DFT results

[DFT-r2SCAN] (101)-oriented orthorhombic SmCrS₃ surface (Pnma, no. 62), terminated by S over Sm (remark: 4f levels left out): direction-averaged surface stress (tensile positive) = 1.1 N/m
[r2SCAN+rVV10] (100)-oriented monoclinic PdSiSe₃ surface (C2/m, no. 12), terminated by Se over Se and Pd: direction-averaged surface stress (tensile positive) = 0.0 N/m